First-principles data

formula  system  theory  remark  IR intensity per cell with the field normal to the surface [km/mol]
α-cristobalite SiO2(101) with 4.9 single silanols per nm²  band of the Si-O stretch of O bonded to Hf and Si (mixed with the Hf-O stretch of O bonded to Hf and Si; one mode per cell) at the reacting site before the step O-HfCl3* + O → O-HfOCl2* + Cl (earlier: HfCl4 binds at O-H and loses Cl as HCl), 1.6 nm² cell  PBEsol  not checked against measurements  360
(0001)-oriented β-Si₃N₄ with 6.0 NH₂ and 6.0 NH surface species per nm²  band of the Si-N stretch of NH2 bonded to Si (mixed with the motion of the slab's own bonds; 6 modes per cell) at the reacting site before the step N-MoF5* + N2H4 → N-MoF4(NHNH2)* + HF (earlier: MoF6 binds at N-H and loses F as HF; one surface proton had also moved), 1.5 nm² cell  PBEsol  not checked against measurements; less sure, as it couples to atoms that were held  21